Computed values

interstitial hydrogen near the interfaces of SiO₂ on the polar basal faces of 4H-SiC, 0.3 Å into the amorphous SiO2 from interface 2, the C face, (000-1), of 4H-SiC against SiO2, bonded to 1 C + 1 Si at charge +1, bonded to 1 Si at charge -1 by r2SCAN meta-GGA (remark: one site in one model; not converged with the cell's size; its depth differs with its charge; the same calculation in HSE06 missed its lab check) → transition level above valence band of 4H-SiC (0/-1) 1.66 eV